Compound & Space group & System & Functional & Remark & Result \\
\hline
ordered In$_{0.4}$Ga$_{0.6}$As & Imm2, orthorhombic & biaxially strained by +3% in the (001) plane & r2SCAN & - & volume 25.7 Å³/atom \\
Zr2NiS4 & Cm & - & r2SCAN & - & minimum distance from Zr to its nearest neighbors 2.534 Å; distance from zirconium to the furthest atom in its first coordination sphere 2.914 Å \\
Rb$_2$PbI$_4$ & C2/m, monoclinic & - & PET-OMat-S (machine-learned potential) & - & incompressibility 9 GPa \\
Fe$_2$Rh$_3$Pt$_2$ & C2/m, monoclinic & - & PET-OMat-S (machine-learned potential) & not the ground state; without LO-TO splitting & ω$_{max}$(Γ) 217 cm^-1 \\
ordered Sn$_{0.75}$Ge$_{0.25}$Se & R3m, rhombohedral & - & PBEsol & - & second-order elastic constant C$_{44}$ 41.52 GPa; ν (Hill average) 0.276; longitudinal sound velocity v$_l$ (polycrystalline) 3.650 km/s; transverse sound velocity v$_t$ of the polycrystalline aggregate 2.029 km/s; elastic-constant Debye temperature T$_D$ 227.6 K \\
MgGeIn$_2$O$_5$ & P3m1, trigonal & - & HSE06 & - & theoretical E$_g$ (direct) 2.343 eV \\
CuSnZn$_2$O$_4$ & P2/m, monoclinic & - & MACE-MPA-0 (machine-learned potential) & without LO-TO splitting & ω$_{max}$(Γ) 620 cm^-1 \\
In3PAs2 & P-3m1 & - & PBEsol & - & volume 21.8 Å³/atom \\
Co4Si & I4/m & spins parallel & PBEsol & - & volume 10.3 Å³/atom \\
CdCo$_3$O$_4$ & R$\bar{3}$m, rhombohedral & - & PBEsol & - & maximum spin magnetic moment on a single atom 2.355 μ_B; near-Fermi-level density of states (DOS, window half-width ≈ 0.4 eV) 1.062 states/eV per atom \\
Pb5Se6 & R-3m & - & vdW-DF2 & - & volume 32.7 Å³/atom \\
ordered WSe$_{1.5}$Te$_{0.5}$ & R3m, rhombohedral & - & HSE06 & - & electron band mass 0.44 mₑ \\